intermetallic Au4Cd9 in I4/mmm, #139 | r²SCAN | formation energy per atom: -0.19 eV/atom
germanium ditelluride (GeTe2) in R-3m, #166 | optB86b-vdW | formation energy per atom: 0.04 eV/atom
Li2Al2CrSbO8 in Cm | r2SCAN+U | formation energy per atom: -2.61 eV/atom
YPtIn in P-62m | r²SCAN | formation energy per atom: -1.13 eV/atom
Zn2TeSe in P3m1 | r2SCAN+rVV10 | formation energy per atom: -0.65 eV/atom
chalcopyrite MgSiP2 in I-42d | r2SCANh | formation energy per atom: -0.54 eV/atom
ErCu2Ga2 in I4/mmm | r²SCAN | formation energy per atom: -0.46 eV/atom
AsTeS3 in P21/m | r2SCAN+rVV10 | formation energy per atom: 0.05 eV/atom